First-principles data

* isolated neutral Cd–W diatomic system, spin-polarized (unrestricted), lowest state found: scalar-relativistic r2SCAN expectation value of the total spin-squared operator S² at r = 1.5 Å 6.19, expectation value of the total spin-squared operator S² at r = 1.6 Å 6.15, expectation value of the total spin-squared operator S² at r = 1.8 Å 12.02, expectation value of the total spin-squared operator S² at r = 2 Å 12.02, expectation value of the total spin-squared operator S² at r = 2.2 Å 12.02, expectation value of the total spin-squared operator S² at r = 2.4 Å 12.02